crystal & space group & system & theory & result \\
\hline
CoCu₈(0 0 1) & I4/mmm & 3.6 Å thick & r²SCAN+rVV10 & spin polarization P close to the Fermi level -17.13 %; maximum site-projected spin moment 1.994 μ_B \\
Ba₃Hf₂VO₉ & P-3m1 & neutral interstitial hafnium (Hfᵢ), 30 atoms/cell & LDA & spin polarization P close to the Fermi level 61.13 %; total magnetization of the cell 3.926 μ_B; maximum site-projected spin moment 1.796 μ_B \\